Calculated properties

BeCN2 (I-4m2) by hybrid DFT (HSE06) (remark: doubtful) -> directionally averaged hole effective mass (harmonic mean) 0.722 mₑ
Pb4SeTeS2 (Cmmm) by DFT (r2SCAN) (remark: doubtful) -> directionally averaged hole effective mass (harmonic mean) 0.119 mₑ
Rb4ZnCdPbSn (Cm) by vdW-DF3-opt1 (remark: doubtful: the gap is so narrow that the bands may be inverted) -> directionally averaged hole effective mass (harmonic mean) 0.885 mₑ
Cd<sub>2</sub>Mg<sub>6</sub>KRbP<sub>6</sub> (Fmm2) by mBEEF (remark: doubtful) -> directionally averaged hole effective mass (harmonic mean) 0.918 mₑ
CsClF<sub>6</sub> (R-3m) by PBEsol+D3 (remark: doubtful) -> directionally averaged hole effective mass (harmonic mean) 6.438 mₑ
Zn<sub>3</sub>Mg<sub>2</sub>S<sub>4</sub>O (C2) by r2SCAN+D3(BJ)-ATM -> directionally averaged hole effective mass (harmonic mean) 0.611 mₑ, formation energy referenced to the C2 phases of Mg<sub>2</sub>Zn<sub>3</sub>O<sub>5</sub> and Mg<sub>2</sub>Zn<sub>3</sub>S<sub>5</sub> 20.46 meV per atom
Pb<sub>3</sub>SrNaB<sub>3</sub>N<sub>6</sub> (R-3m) by DFT (r2SCAN) -> directionally averaged hole effective mass (harmonic mean) 0.442 mₑ, arithmetic mean of the Voigt and Reuss shear moduli 40.55 GPa, E<sub>VRH</sub> 104.3 GPa, ν (Hill average) 0.286, longitudinal wave speed c<sub>L</sub> in a polycrystal 4.562 km/s, speed of sound (shear waves, polycrystal) 2.495 km/s
Nb<sub>2</sub>Ta<sub>2</sub>Li<sub>3</sub>CsS<sub>12</sub> (C2/m) by DFT (r2SCAN) (remark: doubtful: the gap is so narrow that the bands may be inverted) -> directionally averaged hole effective mass (harmonic mean) 0.124 mₑ
triclinic GaSO₃H (P1̄) by LMBJ (remark: doubtful) -> directionally averaged hole effective mass (harmonic mean) 4.342 mₑ
Na<sub>4</sub>Ag<sub>2</sub>SbBi (Amm2) by DFT-PBEsol -> directionally averaged hole effective mass (harmonic mean) 0.330 mₑ, arithmetic mean of the Voigt and Reuss shear moduli 14.98 GPa, E<sub>VRH</sub> 37.69 GPa, ν (Hill average) 0.258, longitudinal wave speed c<sub>L</sub> in a polycrystal 3.011 km/s, speed of sound (shear waves, polycrystal) 1.720 km/s
AlGa<sub>3</sub>As<sub>4</sub> (Amm2) by DFT-PBEsol -> directionally averaged hole effective mass (harmonic mean) 0.101 mₑ
AlGa<sub>2</sub>InO<sub>6</sub> (C2/c) by DFT-PBEsol (remark: doubtful) -> directionally averaged hole effective mass (harmonic mean) 2.114 mₑ